DFT results

transition-state theory on r²SCAN+rVV10 (no better than guessing on published processes) run on bare W(110) versus methylated amorphous SiO2 (a model of SiOCH), with 2.8 Si-CH3 and 1.4 OH per nm², initial uptake of pentakis(dimethylamido)tantalum after the inhibitor aniline (100 Pa; a full layer wherever it stays), precursor at 10 Pa (remark: this method missed its lab check on sticking probabilities; first steps on ideal surfaces, not a film's selectivity; one patch of a glass that a learned potential made; the slab may have a lower form; this approach missed its lab check on selectivity; uptake on SiOCH is rough; uptake on W(110) is rough) finished: orders of magnitude by which uptake on W(110) is faster than on SiOCH at 150 °C = -5.6, orders of magnitude by which uptake on W(110) is faster than on SiOCH at 250 °C = -6.4, orders of magnitude by which uptake on W(110) is faster than on SiOCH at 350 °C = -7.0